DFT results

We ran AM05 on AgAl5S8 in F-43m and found that its formation energy is -0.9 eV per atom.

When magnesium zinc cadmium oxide (Mg$_4$ZnCdO$_6$) in Pm (biaxially strained by +1% in the (001) plane) is calculated with PBE0, the calculated band gap is 4.8 eV.